Computed values

When the reaction O-H* + Mo(MeCp)(CO)2(NO) → O-Mo(CO)2(NO)* + MeCpH (Mo(MeCp)(CO)2(NO) = dicarbonyl(methylcyclopentadienyl)(nitrosyl)molybdenum) on methylated a-SiO2 representing SiOCH, with surface densities of 2.8 nm⁻² for Si-CH3 and 1.4 nm⁻² for OH (1.45 nm² supercell, gas pressure 10 Pa) is calculated with transition-state theory on optB88-vdW//r2SCAN+rVV10 (remark: r2SCAN+rVV10 missed its lab check on sticking probabilities; one patch of a glass that a learned potential made; the slab may have a lower form), the log10 of the site-normalised net rate (s⁻¹) at 150 °C, parallel reactions not considered is -6.6, the log10 of the site-normalised net rate (s⁻¹) at 250 °C, parallel reactions not considered is -5.0, the log10 of the site-normalised net rate (s⁻¹) at 350 °C, parallel reactions not considered is -4.3 and the log10 of the site-normalised net rate (s⁻¹) at 450 °C, parallel reactions not considered is -4.0.
We ran harmonic transition-state theory on RPBE//rev-vdW-DF2 on the reaction Ti(C6H6)2* → Ti(C6H6)* + C6H6* on Si-terminated C54-TiSi2(111) precovered with 17.6 Si per nm² (1.82 nm² cell) (remark: the layer is metastable; DFT didn't follow the whole path) and found that its reactive sticking coefficient at 300 °C (log10) is -11.3.
We ran transition-state theory on rev-vdW-DF2//r2SCAN+rVV10 on the reaction Ru(EtCp)(NC4H4) → Ru(EtCp)* + NC4H4* (Ru(EtCp)(NC4H4) = (ethylcyclopentadienyl)(pyrrolyl)ruthenium) at a full inhibitor layer of (dimethylamino)trimethylsilane (bound by SiMe3(NMe2) → SiC5H14N* + ½ H2; 1.9 per nm²) on clean Ru(0001) (1.57 nm² supercell, gas pressure 10 Pa) (remark: not checked against measurements; from a constrained structure, not a true saddle; the inhibitors move aside, over an unknown barrier; the product can fall back, so it assumes a further step that takes 1 s; the top may be a constrained point on the way into the layer; with estimated vibrations) and found that its log10 of the site-normalised net rate (s⁻¹) at 150 °C, parallel reactions not considered is -9.2, its log10 of the site-normalised net rate (s⁻¹) at 250 °C, parallel reactions not considered is -10.0 and its log10 of the site-normalised net rate (s⁻¹) at 350 °C, parallel reactions not considered is -10.6.
We ran DFT-HSE06 on I at the C position in 4H-SiC (No. 186) (4H host, defect with net charge +3 on the hexagonal carbon lattice site) (remark: from a small supercell, whose images affect the defect strongly) and found that its shortest I–Si distance around I (×3) is 2.37 Å, its I–Si stretching force constant for the 3 nearest Si neighbors is 11.7 eV/Å², its d(I–Si) for the 4th nearest Si atom is 2.40 Å and its I–Si stretching force constant for the 4th nearest Si atom is 10.2 eV/Å².
We ran RPBE//r2SCAN+rVV10 on HBr-modified α-Al2O3(0001) (10.2 molecules/nm² adsorbed on the bare surface) (surface unit cell of 1.37 nm²) (remark: a rebuilt layer, which a real surface needn't reach) and found that its vacuum-level shift ΔE_vac from the unmodified surface, with the slab-interior potential as reference is 2.65 eV.
When gaseous IrCl2(NH2)⁻ (doublet, anion of: amidodichloroiridium) is calculated with ωB97X-D3(BJ), the Ir Hirshfeld charge is -0.01 e, the Hirshfeld charge on each Cl atom is -0.44 e, the Hirshfeld charge on the NH2 ligand is -0.11 e, the Hirshfeld spin density on Ir is 0.79, the Hirshfeld spin population ρ_spin of each Cl is 0.00 and the Hirshfeld spin on NH2 is 0.20.
We ran ωB97M-V//ωB97X-D3(BJ) on the gas-phase dissociation n-C3F7OCH3⁻ (in loosely held pieces) → CH3OCF2CFCF3 + F⁻ (parent molecule: heptafluoropropyl methyl ether) (remark: not checked against measurements) and found that its reaction energy for dissociation at 0 K is 2.40 eV.
When an unsupported (001) nanosheet comprising 6 cationic layers of orthorhombic Pca21-Hf0.5Zr0.5O2 (polar axis c, Hf and Zr in alternate planes, with 1 × (O added as a peroxide) on each face per 26 Å² cell, faces named by its polarization as cut) is calculated with one-shot HSE06 on r2SCAN+rVV10 orbitals and geometries (remark: not checked against measurements), the parent-crystal ΔE vs. bulk monoclinic (P21/c) is 66.7 meV per cation.
When the initial uptake of SiH3(NSi2H6) with no inhibitor on bare Cu(111) versus methylated amorphous SiO2 (a model of SiOCH), with 2.8 Si-CH3 and 1.4 OH per nm² (precursor at 10 Pa) is calculated with transition-state theory on rev-vdW-DF2//r2SCAN+rVV10 (no better than guessing on published processes) (remark: this method missed its lab check on sticking probabilities; first steps on ideal surfaces, not a film's selectivity; one patch of a glass that a learned potential made; the slab may have a lower form; this approach missed its lab check on selectivity; uptake on Cu(111) may be too high), the log10 of the uptake rate ratio of Cu(111) to SiOCH at 150 °C is 10.4, the log10 of the uptake rate ratio of Cu(111) to SiOCH at 250 °C is 9.1 and the log10 of the uptake rate ratio of Cu(111) to SiOCH at 350 °C is 7.7.
We ran DFT-HSE06 on the [010](101) symmetrical tilt boundary in rutile-type SnO2 (remark: not checked against measurements) and found that its W_sep (work of separation) is 3.12 J/m².
When polar Pca2₁ orthorhombic HfO2 ((111) film, biaxial in-plane strain of -3%) is calculated with DFT-r2SCAN (remark: not checked against measurements), the mean static dielectric constant at fixed strain is 20.3, the ε_zz^S (static, z along the film normal) is 22.3, the ⟨ε_∞⟩ is 4.73, the ε_aa(0) at fixed strain, a being the long axis is 17.9, the κ along b (static, fixed strain) is 21.5 and the static dielectric constant along the polar c axis at fixed strain is 21.4.
We ran HSE06-D3//r2SCAN+rVV10 on HCHO/Si(111):H, with each top-layer Si bonded to a single H (molecular adsorption, coverage 0.87 nm⁻²) (remark: not checked against measurements) and found that its adsorption energy (negative if bound) is -0.17 eV.
When the etch step *WCl3 + *Cl → WCl4(g) (the W is an adatom, and takes Cl from the terrace) on W(110) with 5.3×10¹⁴ cm⁻² Cl adsorbed on the terrace (surface unit cell of 1.13 nm²) is calculated with rev-vdW-DF2//r2SCAN+rVV10 (remark: not checked against measurements), the reaction energy with the products still adsorbed is 0.47 eV.
We ran r2SCAN+rVV10 with HSE06 band edges on Fe at the Ge position in rhombohedral GeTe (remark: spin-orbit coupling matters here, and is left out; less sure for a partly filled d or f shell; this method missed its lab check) and found that its E(0/1−) - E_VBM is 0.48 eV and its E_CBM - E(0/1−) is 0.23 eV.
When the bond scission of adsorbed CH3C(O)CHC(CH2)O that gives CH2C(O)CHC(CH2)O* and H* on rhodium (211) is calculated with RPBE//rev-vdW-DF2 (remark: not checked against measurements), the energy of reaction with all species adsorbed separately is 0.18 eV.
We ran DFT-r2SCAN on wurtzite GaN containing 16.7 at.% scandium relative to total cations (+2% biaxially strained (0001) film, disorder represented by a single Ga40Sc8N48 SQS, concerted polarization flip through the flat-layered hexagonal structure) (remark: not checked against measurements) and found that its switching barrier E_b is 350.0 meV per formula unit and its energy of the polarization-reversed state with respect to the starting state, for a fixed dopant arrangement is 0.1 meV per formula unit.